Simulation summary

Calculations on Sb at the Te position (site 4 of 7) in ordered W0.25Mo0.75Se0.25Te1.75 (P3m1) (14.3% Sb) with DFT (LDA) yield a theoretical largest gap near EF of 0.228 eV and a theoretical occupied-unoccupied gap of 0.000 eV. Calculations on a (010) slab of ordered Hf0.6Zr0.4N (Immm) (9.0 Å film) with PET-OMAD-S (machine-learned potential) yield an E_surf of 1.41 J/m2.